film of hexagonal ZrB2(10-11) on cubic Cu3TaS4(110) by r2SCAN+rVV10 (remark: this method failed a lab check: work of separation) → work of separation 1.69 J/m²
I4/mmm Ba4As2O(101) on Fdd2 Ba3P4(010) by r2SCAN+rVV10 → work of separation 0.788 J/m², shortest distance across 2.39 Å, interface dipole -0.709 eV